crystal & space group & case & theory & remark & result \\
\hline
WO3 & P2_1/c & Ni interstitial & r2SCAN & this charge state isn't settled & Bader charge of the Ni atom (defect charge +4) 1.55 e; Bader charge of the Ni atom (defect charge +3) 1.40 e; Bader charge of the Ni atom (defect charge +2) 1.35 e; Bader charge of the Ni atom (defect charge 0) 1.32 e \\
NiF2 surface with (110) orientation & - & top Ni atom (originally bonded to 5 F) carrying 2 I (the surface has 2 F fewer), A = 1.20 nm² per surface cell & r²SCAN+rVV10 & - & Bader charge of the Ni atom 1.18 e; total Bader charge of the ligands -0.69 e; outward displacement of the Ni atom 0.82 Å; length of the Ni atom's shortest bond to the surface 1.95 Å; number of the Ni atom's remaining bonds to the surface 3 \\